First-principles data

Crystal & Symmetry & System & Functional & Remark & Result \\
\hline
1T-HfS2 & P-3m1 & - & DFT-PBEsol & - & calculated E$_g$ (direct) 1.745 eV \\
AsBiSeTe$_2$ & R3m & two-dimensional crystal, thickness of 2 layers & PBE+D3(BJ) & doubtful & ionization energy 4.83 eV \\
GeO$_4$Si & P$\bar{4}$2$_1$m & (001) face, slab thickness = 16.7 Å & PBE+D3 & - & ionization energy 6.21 eV \\
SSe$_3$Si$_2$ & Cm & - & PET-OMAD-S+D3(BJ) (machine-learned potential) & - & polycrystalline shear modulus in the Voigt-Reuss-Hill approximation 9.83 GPa; E$_{VRH}$ 25.23 GPa; largest normal-mode wavenumber at the simulation cell's Brillouin-zone center 548.1 1/cm; energy of mixing ΔE$_{mix}$ (reference states: SiSe$_2$ and SiS$_2$, both in space group Ibam) 5.245 meV per atom; ν$_H$ 0.282 \\